First-principles data

| formula | symmetry | case | theory | remark | result |
|---|---|---|---|---|---|
| TaRhCu2Ni2 | Imm2 | - | r²SCAN | - | calculated density 11.95 g/cc; average nearest-neighbor distance 2.464 Å; cell parameter a 4.680 Å; length of lattice vector b 4.726 Å; length of lattice vector c 6.638 Å; avg. distance from Ni to its 6 NNs 2.354 Å |
| AgInSeTe | Cc | (010) facet, 13.3 Å thick film | HSE | - | average nearest-neighbor distance 2.662 Å; slab thickness between the outermost nuclei 12.24 Å; smallest interatomic separation 2.576 Å |
| ZrTiN | C2/m | (001) surface, 14.8 Å film | r²SCAN | - | electron work function 3.75 eV |
| Cd3O2Cl2 | P2_1/c | (001) facet, 11.9 Å thick film | HSE | - | calculated smallest direct gap 2.926 eV |
| In2B5N7 | Cm | - | r²SCAN | - | cell parameter a 14.08 Å; length of lattice vector b 2.709 Å; length of lattice vector c 6.617 Å; lattice parameter β (conventional cell) 112.4 degrees |
| VNi | - | slab model of the (110) surface, around 9 Å thick, {100} surface in the parent cubic setting | GGA-PBEsol | - | calculated E_g 0.00 eV |
| In6Te2Se3S | P3m1 | - | HSE06+D3(BJ) | - | calculated width of the largest electronic gap close to E_F 0.923 eV; calculated HOMO-LUMO gap 0.923 eV |
| RuRh2Pd | P4/mmm | (110) facet, 3.8 Å thick film | r²SCAN | - | average nearest-neighbor distance 2.539 Å; slab thickness between the outermost nuclei 1.975 Å; smallest interatomic separation 2.426 Å |
| Cs2Hg2Br2I3Cl | Pm | - | HSE12 | doubtful: it includes the strain energy of another functional's geometry | CsHgBrI2–CsHgBrCl2 mixing energy (P21/m endmembers as reference) 2.755 meV per atom |
| Hf2Zn3Ga | Pmm2 | neutral vacant zinc site (next to 1 Ga and 2 Zn), 36 atoms per supercell | r²SCAN | - | density of states N(E) averaged over approximately E_F ± 0.4 eV 0.436 states/eV per atom |
| MgHgTe2 | I-42d | (110) facet, 11.4 Å thick film | r2SCAN+D3(BJ) | - | surface energy σ 0.37 J m-2 |
| HfZrW2C4 | C2/m | neutral C vacancy (next to 1 Hf, 3 W and 2 Zr), 32-atom cell | HSE | - | density of states N(E) averaged over approximately E_F ± 0.4 eV 0.246 states/eV per atom |
| Zr2FePd | P4/mmm | (110) surface, 4.5 Å film | r²SCAN | - | average nearest-neighbor distance 2.592 Å; slab thickness between the outermost nuclei 2.371 Å; smallest interatomic separation 2.542 Å |
| Cu3Ge | Pm-3m | (311) facet, 5.5 Å thick film | HSE | doubtful: it includes the strain energy of another functional's geometry | surface energy σ 1.20 J m-2 |
| V2Ru | I4/mmm | neutral B interstitial, 27-atom cell | mBEEF | - | density of states N(E) averaged over approximately E_F ± 0.4 eV 0.802 states/eV per atom |
| La3Au8In3 | C2/m | neutral indium-on-lanthanum antisite defect (18-fold site), 28 atoms per supercell | HSE | - | density of states N(E) averaged over approximately E_F ± 0.4 eV 0.398 states/eV per atom |
| cubic CdO2 | Pa-3 | neutral Cd vacancy, 24-atom cell | GGA-PBEsol | doubtful: the moment doesn't fit the electron count, so bands are partly filled on this k-mesh | net μ_spin per cell 1.482 μB; maximum atom-resolved spin moment 0.085 μB |
| V-phase Sc2AlSi2 | - | (100) facet, 19.6 Å thick film | GGA-PBEsol | - | electron work function 3.58 eV |
| TaNb4V2N7 | P-6m2 | - | r²SCAN | - | cell parameter a 2.899 Å; length of lattice vector c 19.67 Å |
| LaCo4B | P6/mmm | nickel at the cobalt position (6-fold site), Ni doping level: 12.5% | HSE12s | doubtful: the cell isn't fully relaxed | density of states N(E) averaged over approximately E_F ± 0.4 eV 0.428 states/eV per atom; spin polarization near the Fermi level -12.73 %; net μ_spin per cell 12.72 μB; maximum atom-resolved spin moment 2.550 μB |
| NbAu4 | I4/m | (110) surface, 4.5 Å film | HSE | doubtful: it includes the strain energy of another functional's geometry | surface energy σ 1.17 J m-2 |
| La8AgSn2 | C2/m | - | PET-MAD-S 1.6 (machine-learned potential) | doubtful: it relaxed to a cell whose proportions differ from the given one's by over 8% | V/N 31.7 Å^3/atom |
| D022 NbAl3 | - | cadmium at the aluminum position (site 2 of 2), 1-in-27 replacement | GGA-PBEsol | - | density of states N(E) averaged over approximately E_F ± 0.4 eV 0.224 states/eV per atom |
| CaAg3Ga2 | P6/mmm | - | HSE | - | density of states N(E) averaged over approximately E_F ± 0.4 eV 0.320 states/eV per atom |